formula & space group & system & theory & shortest O-Al interatomic distance [Å] \\
\hline
cubic RuAl & Pm$\bar{3}$m & pair of substitutional titanium (replacing aluminum) and interstitial oxygen atoms, CsCl-type, 108 sites, 4.52 Å separation, no host atom shared as a neighbour, O surrounded by 2 Al and 1 Ru & DFT (r2SCAN) & 1.81 \\